{"formula": "La4OZn2", "sg": "I4/mmm, no. 139", "case": "(001) facet, 14.6 Å film", "xc": "HSE06", "remark": "doubtful: it includes the strain energy of another functional's geometry", "specific surface energy [J/m²]": 0.72}
{"formula": "F5GaTi", "sg": "C2/c, no. 15", "case": "La replacing Ti (LaTi), 1 in 4", "xc": "HSE06", "remark": "doubtful: it includes the strain energy of another functional's geometry", "substitutional energy [eV]": -2.99}
{"formula": "ordered Si0.5Ge0.5", "sg": "Fmmm, no. 69", "case": "(010) facet, 14.3 Å film, hydrogen-capped", "xc": "BEEF-vdW", "theoretical E_g^dir [eV]": 0.633}
{"formula": "AgFeZr4", "sg": "P4/mcc, no. 124", "xc": "EAM (force field)", "remark": "doubtful: it relaxed to a cell whose proportions differ from the given one's by over 8%", "mean atomic volume [Å³ per atom]": 19.8}
{"formula": "Cs2NaBiCl6 (cesium sodium bismuth chloride)", "sg": "Fm-3m, no. 225", "case": "I replacing Cl (ICl), 1 in 18", "xc": "HSE06", "substitutional energy [eV]": 0.96}
{"formula": "BaCo2F6", "sg": "P-31m, no. 162", "case": "(11-20) facet, 10.6 Å film", "xc": "r²SCAN+rVV10", "maximum local spin moment [μ_B]": 2.689}
{"formula": "PbYbZn", "case": "(10-10)-oriented film, about 8 Å thick, with Cd for the outermost Zn", "xc": "HSE06", "theoretical energy gap [eV]": 0.00}
{"formula": "FePt5", "sg": "P4/mmm, no. 123", "xc": "LDA", "theoretical energy gap [eV]": 0.00}
{"formula": "Al2Sc", "sg": "P6/mmm, no. 191", "case": "(11-20) facet, 8.9 Å film", "xc": "LDA", "remark": "doubtful: it includes the strain energy of another functional's geometry", "specific surface energy [J/m²]": 1.54}
{"formula": "Cu3Sn", "sg": "Pm-3m, no. 221", "case": "(111) facet, 4.4 Å film", "xc": "LDA", "density of states within about 0.2 eV of the Fermi energy [states/eV per atom]": 0.527}
{"formula": "GeSiC", "sg": "P-3m1", "case": "neutral Si-on-C antisite, 24-atom cell", "xc": "vdW-DF-cx", "density of states within about 0.4 eV of the Fermi energy [states/eV per atom]": 0.101}
{"formula": "HfMgSc", "sg": "P4/nmm, no. 129", "case": "(100) facet, 11.1 Å film", "xc": "PBEsol", "density of states within about 0.2 eV of the Fermi energy [states/eV per atom]": 1.086}
{"formula": "LiTlSSe", "sg": "I212121", "case": "Zn substituting for Li, 10% Zn", "xc": "r²SCAN", "lattice parameter a [Å]": 5.797, "lattice parameter b [Å]": 5.931, "c-axis length [Å]": 11.90, "average distance from the dopant site to its 4 nearest neighbors [Å]": 2.408, "change in cell volume per atom [%]": 0.489}
{"formula": "SrCaGeO4", "sg": "Cmcm", "xc": "WC", "remark": "doubtful: it includes the strain energy of another functional's geometry", "formation enthalpy [eV/atom]": -2.60}
{"formula": "Ga2GeNa2Se6", "sg": "Fdd2, no. 43", "case": "In replacing Ge (InGe), 1 in 4", "xc": "HSE06", "theoretical widest band gap in the vicinity of the Fermi level [eV]": 2.375, "theoretical HOMO-LUMO gap [eV]": 0.000, "maximum local spin moment [μ_B]": 0.182}
{"formula": "Ag2Cu3In", "sg": "Cm, no. 8", "case": "(010) facet, 9.1 Å film", "xc": "HSE06", "workfunction [eV]": 4.05}
{"formula": "Ga9Ni2Sr", "sg": "P6/mmm, no. 191", "case": "Pb replacing Ga (PbGa) (2-fold site), 1 in 18", "xc": "PET-OMAD-S (machine-learned potential)", "remark": "doubtful: the cell's symmetry or starting geometry may have kept it from a lower structure", "substitutional energy [eV]": 1.60}
{"formula": "Mo2Nb6Ta", "sg": "C2/m, no. 12", "case": "(100) facet, 19.5 Å film", "xc": "r²SCAN", "specific surface energy [J/m²]": 2.94}
{"formula": "SrNiGe2", "sg": "Cmcm", "case": "(001) surface, 4.2 Å film", "xc": "LDA", "density of states within about 0.2 eV of the Fermi energy [states/eV per atom]": 0.768}
{"formula": "Al2SrZn2", "case": "(100)-oriented film, about 8 Å thick (on the ordered crystal's own axes), with Si for the outermost Al", "xc": "OFR2", "theoretical energy gap [eV]": 0.00}
{"formula": "HfP3Y2", "sg": "P-3m1, no. 164", "case": "neutral Y monovacancy (VY), 24-atom cell", "xc": "r²SCAN", "average outward movement of the atoms coordinating the defect site [Å]": 0.002, "largest atomic shift in the host crystal [Å]": 0.069}
{"formula": "ordered Na0.5Li0.5NbSe2", "sg": "P-3m1, no. 164", "case": "(10-10) facet, 15.1 Å film", "xc": "PBEsol", "specific surface energy [J/m²]": 1.21}
{"formula": "BrSbSr2", "sg": "I4_1/amd, no. 141", "case": "(101) facet, 5.8 Å film", "xc": "HSE12", "VBM depth below vacuum [eV]": 3.48}
{"formula": "A15 AuTa3", "case": "Ru replacing Au (RuAu), 1 in 8", "xc": "r²SCAN+SOC", "remark": "doubtful: it includes the strain energy of another functional's geometry", "substitutional energy [eV]": -1.10}